Simulation summary

Hf4Ga2C3 (hafnium gallium carbide) [No. 166] was studied in DFT-r2SCAN, where its density equals 11.28 g/cm³, its cohesive energy equals 6.87 eV/atom and its states at Fermi level equals 0.149 per eV per atom.

Within rev-vdW-DF2, TlSbO3 [No. 148] is found to have an energy of formation of -1.32 eV/atom.

Pb2TeSe [R-3m] was studied in r2SCAN+rVV10, where its density equals 8.20 g/cm³, its energy above competing phases equals 8 meV/atom and its cohesive energy equals 3.42 eV/atom.

rock-salt YbTe (nonmagnetic calculation) was studied in r2SCAN+rVV10, where its energy of formation equals -1.84 eV/atom.

Within DFT-PBE, CaYPd2 intermetallic [No. 225] is found to have a volume of 21.7 Å³/atom.

TlBiCl6 [C2/m] was studied in vdW-DF3-opt2, where its volume equals 28.3 Å³/atom.

The (10-14) facet of AcThN2 (actinium thorium nitride) [No. 166] was studied in DFT-PBE, where its work function equals 2.01 eV.

Measurements on SrBr2 (P4/n) find a density of 4.22 g/cm³ (288 to 298 K) and a cohesive energy of 271.8 kcal/mol (298 K). beta-SrBr2 [Fm-3m] was studied in DFT-r2SCAN, where its density equals 4.05 g/cm³, its energy above competing phases equals 11 meV/atom and its cohesive energy equals 3.89 eV/atom.

Ba2Ca(O2)3 [No. 15] was studied in r2SCAN+rVV10, where its net moment equals 0.00 μB/atom.

Within r2SCAN+rVV10, YbPdBi [F-43m] is found to have an energy of formation of -0.88 eV/atom.

Within DFT-PBEsol, TlPd2Se3 [R-3m] is found to have a theoretical band gap of 0.28 eV.

Within VASP (PBE), Ga in Si(001) at +2% strain under Br at Δμ = −0.08 eV is found to have a surface energy of 0.343 J/m², a clearing potential of -0.971 eV, a mean surface stress of -0.116 N/m, a distance to a phase boundary of 0.84 eV and a segregation energy of -0.230 eV.

Within our DFT code (r2SCAN), GaSb–AlSb alloy (40% AlSb) doped with Zn to 10^20.52 cm⁻³, grown at 700 °C, anion share 0.6 and a hydrogen partial pressure of 10^−3 bar, with a post-growth anneal at 350 °C is found to have an acceptor level of 0.0198 eV and a log10 of the solubility per cm³ of 20.67.

The (11-21) facet of Pt6Sn2P (platinum tin phosphide) [No. 189] was studied in DFT-r2SCAN (remark: perhaps lowered by a distortion), where its surface energy equals 0.76 J/m2.

AsTeI [P3m1] was studied in vdW-DF3-opt2, where its volume equals 31.4 Å³/atom.

Within DFT-r2SCAN, the (101) facet of YRhSb (yttrium rhodium antimonide) [No. 62] is found to have a surface energy of 1.13 J/m2.